According to r2SCAN, an extra Co atom in amorphous Si2N2O (charge -1, mean over cells' lowest sites) (remark: a learned potential made the glass; the guest binds to a flaw of the glass in some cells) has a QTAIM charge of Co of 0.00 e and a total spin magnetic moment of 1.3 Bohr magnetons.
At the LAK level, Ge1 Rh1 Ta1 [Pnma] (r2SCAN structure, axes b < a < c) shows a ⟨vF⟩ of 2.98 ×10⁵ m/s.
At the rev-vdW-DF2 level, the reaction Rh(CH2CHCHCH2)Cp(g) + 18 H2O(g) → Rh(s) + 9 CO2(g) + 47/2 H2(g) (remark: this method missed its lab check, putting depositions too far uphill) shows an electronic contribution to the reaction energy of 6.95 eV, a reaction Gibbs energy at 200 °C with all gaseous species at partial pressures of 1 bar of -3.85 eV, a reaction Gibbs energy at 300 °C with all gaseous species at partial pressures of 1 bar of -5.25 eV and a reaction Gibbs energy at 400 °C with all gaseous species at partial pressures of 1 bar of -6.72 eV.
At the r²SCAN+rVV10 with PBEsol's Born charges and ε∞ level, a superlattice of alternating (001) layers of rock-salt SrO and BaO (2 and 2 cation planes in turn, stress-free, space group P4/nmm, pseudocubic axes a ≤ b, single domain at 0 K and fixed strain) (remark: not checked against measurements) shows a mean zero-frequency dielectric permittivity ε(0) of 29.5, an out-of-plane εs of 27.7, a static k-value in the a direction of 30.3, a b-axis static k value of 30.3 and a zero-frequency relative permittivity for E ∥ c of 27.7.
According to r2SCAN, the Mo adatom on the bcc Mo(110) surface (in a larger cell of 126 sites, ideal cut) (remark: this method missed its lab check) has a migration barrier parallel to [001] of 0.59 eV and a migration barrier perpendicular to [001] of 0.59 eV.
At the PBEsol level, Ca1 Cd2 Pd1 [Pnma] (r2SCAN structure, axes c < a < b) shows a resistivity–mean free path product for transport along a, constant-λ approximation of 16.4 ×10⁻¹⁶ Ω m², a ρλ along the b axis at constant λ of 14.1 ×10⁻¹⁶ Ω m², a ρλ along the c axis at constant λ of 18.7 ×10⁻¹⁶ Ω m² and a product of bulk resistivity and electron mean free path ρ0λ (constant λ, conductivity averaged over directions) of 16.2 ×10⁻¹⁶ Ω m².
According to PBE0-D4//rev-vdW-DF2, solid Hf(C16H20)(BH4)2 (C16H20 has SMILES CC(C)(c1ccc[cH-]1)C(C)(C)c1ccc[cH-]1) (molecular crystal, space group P-1, 2 formula units per primitive cell, hypothetical packing copied from the Zr analogue) (remark: the same calculation in rev-vdW-DF2 missed its lab check on differences between like compounds) has an electronic sublimation energy (no vibrational corrections) of 112.3 kJ mol⁻¹, a ΔH_sub(298 K) estimated as ΔE_static − 2RT of 107.4 kJ mol⁻¹ and a D4 dispersion correction to the static sublimation energy of 105.2 kJ mol⁻¹.
According to HSE06 ΔSCF on r²SCAN+rVV10 geometries, a C atom (bonded to H, N and 2 C; one of 2 alike) of intact adsorbed SiH3(NiPr2) on clean amorphous InGaZnO4 surface (coverage 0.86 per nm²) (remark: its lab check passed, but had no case like this; one small patch, and a learned potential made the glass; partly dissociated, with a bond stretched by over 18%; at best metastable, as a reacted form is lower; a bond of the surface opens) has a C 1s core-level binding energy (CLBE, from the surface's pre-adsorption vacuum level, aligned to one measured peak) of 292.16 eV.
At the r²SCAN ΔSCF on r²SCAN+rVV10 geometries level, an O atom (bonded to H and C, and to Ir of the surface; donating an H bond to O) of intact adsorbed hexafluoroacetylacetone (enol) on bare Ir(111) surface (coverage 0.98 per nm²) (remark: its lab check passed, but had no case like this) shows an O 1s binding energy (referenced to the Fermi level, calibrated to one measured line) of 532.17 eV.
According to PBEsol, sigma-5 (210)[001] symmetric tilt grain boundary in fcc Cu with P impurity (one solute atom per 0.86 nm²) (remark: only its sign in r2SCAN was checked against measurements) has a solute-induced change in the work of separation per solute atom in the Rice-Wang model, solute staying where cleavage leaves it (negative = embrittling) of -0.50 eV.
According to r²SCAN+rVV10, one triplet O2 molecule in organosilicate glass (SiCOH) with one methyl group to three Si (modelled as Si30C10O55H30) (at one cell's lowest site, centred 2.71 Å from the nearest atom of the undisturbed glass, closest contact O to H 2.76 Å, at rest) (remark: the glass is a bond-switching model; the search can miss sites where the gas takes an electron or reacts) has a total Bader charge of the molecule of -0.01 e, a retained fraction of the free molecule's spin moment, m/m_free of 0.99, an intramolecular bond distance of 1.224 Å, a greatest distance moved by any atom of the glass of 0.07 Å and a deformation energy of the glass of 0.00 eV.
At the PBEsol at r²SCAN's lattice level, a nearest-neighbor Vac_Hf–H_i pair in ferroelectric orthorhombic hafnium oxide (charge -3, C1 symmetry) shows a d(H–O) at the defect of 0.980 Å and a H···O distance from the defect H atom to the nearest acceptor it points toward of 2.279 Å.
According to RPBE, F at the coincidence interface of Rh(111) with O-terminated α-quartz SiO2(0001) (one solute atom per 0.81 nm², matched at 13:4 surface cells, rotated by 13.9°, SiO2 strained by -1.5% and -1.5%) (remark: not checked against measurements; an idealized interface, with no sites tried inside the SiO2; a lower, rearranged form isn't counted) has a minimum segregation energy over all sites, relative to a substitutional site in bulk Rh (negative if bound) of -2.89 eV.
According to r²SCAN+rVV10, the etch step (*NH)(*O)SiF2 + HF(g) → (*O)SiF3···*NH2 (HF adding across the Si-N back bond; once the site has reacted with 1 HF) on amorphous Si2N2O with 1.7 NH2, 3.4 OH and 3.4 NH per nm² (at the Si that starts bonded to F at 1.58, F at 1.60, O at 1.62 and N at 1.68 Å, 1.18 nm² cell) (remark: one patch of a glass that a learned potential made; one site of one small amorphous model; the surface is metastable, as it has a lower form) has a highest occupied level of the slab relative to the vacuum level before reaction of -5.50 eV, a pre-reaction lowest unoccupied energy level of the slab with respect to vacuum of -1.10 eV, an out-of-plane dipole change per cell at the transition state (relative to the surface before reaction, positive outwards) of -0.52 e Å and a Hirshfeld atomic charge q(Si) of the reacting atom at the TS of 0.50 e.
At the HSE06 level, a Ga vacancy near the interface of Al2O3 on GaN(0001) (1.6 Å into the GaN from interface 2, the N face, (000-1), of GaN against Al2O3, at a site bonded to 4 N) (remark: one site in one model; a metastable level; the defect moves or rebonds away from this site; this method missed its lab check; includes rebonding) shows a vertical transition level relative to the valence band maximum of GaN, q = +1 → 0 of 3.19 eV, a lattice relaxation energy following the vertical +1 → 0 transition of 2.02 eV, a vertical transition level relative to the valence band maximum of GaN, q = 0 → +1 of -0.07 eV, a lattice relaxation energy following the vertical 0 → +1 transition of 1.23 eV and a ΔQ (+1/0) of 11.1 amu^½ Å.
At the LAK on r²SCAN geometries level, an O atom (bonded to 2 In and 2 Zn; 3.41 Å from the defect) at an O vacancy (charge 0; the missing O was bonded to 1 In and 3 Zn; nearest metals In at 1.5 Å, Zn at 1.8 Å, Zn at 1.9 Å, Zn at 2.6 Å and Zn at 3.0 Å) in In-Ga-Zn oxide (amorphous, 5:1:6 metal atomic ratio) (remark: such values missed their lab check; a learned potential made the glass) shows a ¹⁷O quadrupole coupling constant (C_Q) of 0.82 MHz.
According to RPBE//r²SCAN+rVV10, the reaction NiH* + Cl* + H2(g) → NiH2* + HCl(g) at a top Ni atom (originally bonded to 5 Cl) on NiCl2(10-14) surface (1.44 nm² cell) (remark: not checked against measurements; a state may be metastable; includes a rearrangement of the surface) has a ΔE_rxn for the ligand-uptake step of 0.16 eV.
According to B3LYP-D4/C-PCM with 12 explicit outer waters, [Cu(C2H2N3)(H2O)2](aq) (trigonal planar, singlet, ligand bound by 1 ring N; ligand, in any protonation state: 1,2,3-triazole) has an average distance from copper to the nitrogen donor in the ligand's ring of 1.923 Å, an average Cu–OH₂ bond length of 2.126 Å, a number of hydrogen bonds accepted from the solute by outer-shell water molecules of 4 and a number of hydrogen bonds donated to the solute by outer-shell water molecules of 6.
According to LDA, GaN (wurtzite), In content 4.17% of cation sites (stress-free, one quasi-random Ga46In2N48 cell, uniform polarization reversal through the layered hexagonal structure) (remark: not checked against measurements) has a barrier height for polarization switching of 480.6 meV per formula unit, an energy difference between the reversed and initial states at fixed dopant positions of 0.0 meV per formula unit and a ½ΔP on switching, c-axis component of 135.3 μC/cm².
At the PBE0-D3(BJ) level, the gas-phase reaction TiMeCl3 → TiCl3 + Me shows a d(Ti-C) to the leaving ligand in the reactant of 2.021 Å, a cumulative Wiberg-Mayer bond order of the leaving ligand to the remaining fragment of 0.97, a relaxed force constant of the cleaved bond, before cleavage of 216 N/m, a QTAIM charge of the leaving ligand in the reactant of -0.33 e and a vertical bond dissociation energy, electronic energy only of 265 kJ mol⁻¹.
According to r²SCAN+rVV10//rev-vdW-DF2, the reaction SiCl2* → SiCl* + Cl* on Si-terminated CoSi2(111) (remark: the same calculation in rev-vdW-DF2 missed its lab check) has a barrier height from the adsorbed reactant to the transition state of 0.80 eV and an energy of the activated complex relative to the reactant in the gas phase of -1.95 eV.
At the LDA level, the perovskite modification of KNbO3 ((001) film at -3% biaxial strain, space group P4mm) (remark: not checked against measurements) shows an energy cost of straining the stress-free cell of 109.1 meV per formula unit and an average in-plane stress (tensile positive) of -10.4 GPa.
At the r²SCAN+rVV10 level, ZrO2 in the tetragonal P42/nmc phase with 6.25% germanium substitution on the cation sublattice (clamped to the polar phase's (111) plane at -3% biaxial strain, in its own lowest orientation, one quasi-random Zr30Ge2O64 cell) (remark: the tetragonal cell is distorted, and is tetragonal only on average) shows a density of 6.061 g/cc and an effective frequency of the polar lattice vibrations of 278 cm⁻¹.
At the rev-vdW-DF2 with HSE06 band edges level, the point defect Mo_i in hexagonal lanthanum oxide (with the pure elements as reservoirs) (remark: a lower state may be missing; not checked against measurements) shows a formation energy with the Fermi level at midgap of 3.35 eV and a stable charge state q at midgap EF of 2 e.
At the transition-state theory on RPBE with PBEsol's prefactor level, a single Ir adatom at a close-packed step on vicinal Ta(110) (remark: the same calculation in r2SCAN+rVV10 missed its lab check on barriers) shows a downhill hop rate across the step edge, per path, 25 °C of 1.1e-15 s⁻¹, a downhill hop rate across the step edge, per path, 100 °C of 3e-10 s⁻¹, a downhill hop rate across the step edge, per path, 250 °C of 0.00048 s⁻¹ and a downhill hop rate across the step edge, per path, 400 °C of 1.3 s⁻¹.
At the harmonic transition-state theory on rev-vdW-DF2 level, the reaction SiCl3CH3* → SiCl2CH3* + Cl* on Si-terminated MnP-type RhSi(011) (axes b < a < c) (remark: this method missed its lab check on barriers) shows a log₁₀ of the forward rate constant kf (s⁻¹) at 200 °C of 1.3, a log₁₀ of the forward rate constant kf (s⁻¹) at 300 °C of 3.3, a log₁₀ of the forward rate constant kf (s⁻¹) at 400 °C of 4.6, a 300 °C reverse rate constant per site at unit coverages, log10(k/s⁻¹) of -6.2 and a log10 of the reactive sticking coefficient at 300 °C of -9.0.
At the transition-state theory on r²SCAN+rVV10 level, the reaction [C2H3O2]* + RuCp2 → C5H5* + [C2H3O2]Ru(C5H5) (RuCp2 = bis(cyclopentadienyl)ruthenium) at a full inhibitor layer of acetic acid (bound by AcOH + OH* → C2H3O2* + H2O; 3.4 per nm²) on OH-terminated amorphous SiO2 (4.1 OH nm⁻²) (1.45 nm² cell, gas at 10 Pa) (remark: not checked against measurements; from a constrained structure, not a true saddle; one patch of a glass that a learned potential made; the separated products may be too high; the slab has a lower form; with estimated vibrations) shows a log10 of the site-normalized net reaction rate in s⁻¹ at 150 °C, with competing channels neglected of -39.8, a log10 of the site-normalized net reaction rate in s⁻¹ at 250 °C, with competing channels neglected of -32.4 and a log10 of the site-normalized net reaction rate in s⁻¹ at 350 °C, with competing channels neglected of -27.3.
At the r²SCAN+rVV10 level, the band of the rock of GeH3 bonded to Si (mixed with the rock of GeH3 bonded to Ge; motion of the slab's own bonds; 2 modes per cell) at the reacting site after the step Ge2H6(g) → GeH3* + GeH3* (at neighbouring atoms of two dimers in one row (bare Si and bare Ge)) on (001) face of silicon (2×1 structure, rest of the surface covered with H) (2.4 nm² cell) (remark: the product may have lower forms) shows a proportion of the band due to the named motion of 62 %.
At the transition-state theory on ωB97M(2)//PBE0-D3(BJ) level, the gas-phase reaction Ge(NEt2)4 → GeH(NEt2)3 + EtN=CHMe (remark: not checked against measurements) shows a common logarithm of the unimolecular rate coefficient in the high-pressure limit (s⁻¹), 200 °C of -19.4, a common logarithm of the unimolecular rate coefficient in the high-pressure limit (s⁻¹), 300 °C of -13.7 and a common logarithm of the unimolecular rate coefficient in the high-pressure limit (s⁻¹), 400 °C of -9.6.
At the RPBE//r²SCAN+rVV10 level, the reaction Al(C2H5)* + 2 F* → Al vacancy + AlF2(C2H5)(g) at a top Al atom (originally bonded to 3 F and 3 O) on F-terminated α-Al2O3(0001) (10.2 F/nm²) (in a rebuilt form of the surface, 1.37 nm² cell) (remark: not checked against measurements; a state may be metastable; the starting site has a lower form; the surface has many rebuilt forms, and lower ones may exist) shows an energy cost of releasing the etch product from the surface into the gas phase of 2.61 eV.
According to CCSD(T)//ωB97X-D3(BJ), the gas-phase electron-impact dissociative ionization e + BF(NH2) → BF⁺ + NH2 + 2e (remark: not checked against measurements) has a thermochemical threshold Eth(0 K) of 14.33 eV.
At the r²SCAN+rVV10 level, rock-salt Al0.75Sc0.25N with 6.25% of the cations replaced by Be and 2.08% of the N atoms removed for charge neutrality (stress-free, one quasi-random Al33Sc12Be3N47 cell) (remark: not checked against measurements) shows a lattice parameter a of 4.171 Å.